{"formula": "Si(111) slab with every first-layer Si terminated by a single OH", "case": "Mo atom (in Cl2MoO2; bonded to 2 O and 2 Cl, and to 2 O of the surface) of reacted MoO2Cl2 (split into Cl2MoO (on O) and O (on Si)), surface coverage 0.87 nm⁻²", "xc": "r2SCAN+rVV10", "remark": "an idealized termination; other products may be lower", "height z (z = 0 at the top heavy atom of the adsorbate-free surface) [Å]": 0.8}
{"formula": "hydroxylated hexagonal La2O3(0001), with 10.0 OH per nm²", "case": "N atom (in C6H18N3Ta; bonded to 2 C and Ta; N-C 1.44 Å, N-Ta 2.08 Å; one of 2 alike) of the adsorbed product of the step O-H* + O-Ta(NMe2)4* → (O)2Ta(NMe2)3* + HNMe2 (earlier: Ta(NMe2)5 binds at O-H and loses NMe2 as HNMe2), coverage 0.83 per nm²", "xc": "r2SCAN+rVV10", "remark": "one of several forms of this termination; the surface is metastable, as it has a lower form; the product may have lower forms", "height z (z = 0 at the top heavy atom of the adsorbate-free surface) [Å]": 2.6}
{"formula": "hydroxylated α-Al2O3(0001), with 15.3 bridging OH per nm²", "case": "C atom (in CH3Al; bonded to 3 H and Al) of the adsorbed product of the step O-H* + O-AlMe2* → (O)2AlMe* + CH4 (earlier: AlMe3 monomer binds at O-H and loses Me as CH4), coverage 0.73 per nm²", "xc": "r2SCAN+rVV10", "remark": "the product may have lower forms", "height z (z = 0 at the top heavy atom of the adsorbate-free surface) [Å]": 2.6}
{"formula": "a-HfO₂ (6.7 F/nm²)", "case": "F atom (bonded to Cl; F-Cl 1.70 Å) of intact adsorbed ClF3, surface coverage 0.84 nm⁻²", "xc": "r2SCAN+rVV10", "remark": "one small patch, and a learned potential made the glass; the surface is metastable, as it has a lower form; partly dissociated, with a bond stretched by over 18%; at best metastable, as a reacted form is lower", "height z (z = 0 at the top heavy atom of the adsorbate-free surface) [Å]": 0.8}
{"formula": "clean TiN(100) surface", "case": "Cl atom (bonded to Si, and to Ti of the surface; Cl-Si 2.17 Å, Cl-surface Ti 2.71 Å) of intact adsorbed SiMeCl3, surface coverage 0.86 nm⁻²", "xc": "r2SCAN+rVV10", "remark": "at best metastable, as a reacted form is lower", "height z (z = 0 at the top heavy atom of the adsorbate-free surface) [Å]": 2.6}
{"formula": "clean NiSi(010) surface (indexed in Pnma with b as the shortest axis)", "case": "Ti atom (in I2Ti; bonded to 2 I, and to 3 Si and 3 Ni of the surface) of reacted TiI4 (split into I2Ti (on Ni and Si), I (on Si) and I (on Ni)), surface coverage 0.89 nm⁻²", "xc": "r2SCAN+rVV10", "remark": "the thin slab distorts; the surface is metastable, as it has a lower form; other products may be lower", "height z (z = 0 at the top heavy atom of the adsorbate-free surface) [Å]": 1.1}
{"formula": "amorphous SiO₂ with a surface Si-CH₃ density of 4.1 nm⁻²", "case": "C atom (in a molecule with no bond to the surface; bonded to 3 H and O) of intact adsorbed Hf(MeCp)2Me(OMe), surface coverage 0.69 nm⁻²", "xc": "r2SCAN+rVV10", "remark": "one small patch, and a learned potential made the glass", "height z (z = 0 at the top heavy atom of the adsorbate-free surface) [Å]": -1.1}